Within PBEsol, the open step along [11-2] on the Ti-terminated (111) surface of titanium mononitride in Fm-3m, #225 (unreconstructed, one layer high, from the vicinal (375) surface with terraces 7.4 Å wide, second lowest-energy edge termination in PBEsol at midway chemical potentials, whose least coordinated atom is Ti with 2 neighbours, stoichiometric) (remark: such dipoles came out smaller than the few measured ones) is found to have a step dipole moment per repeat unit (positive when it reduces the work function) of 1.011 D.
The open step edge parallel to [11-2] between (111) terraces of nickel disilicide (fluorite structure, unreconstructed, terrace ending in a whole Si-Ni-Si layer, one layer high, from the vicinal (375) surface with terraces 9.5 Å wide, lowest-energy edge termination in PBEsol at midway chemical potentials, whose least coordinated atom is Si with 5 neighbours, with 1 more Si atom per period than the crystal and its terraces would have) was studied in LDA on rescaled PBEsol geometries (remark: such dipoles came out smaller than the few measured ones), where its step dipole moment per repeat unit (positive when it reduces the work function) equals -0.288 D.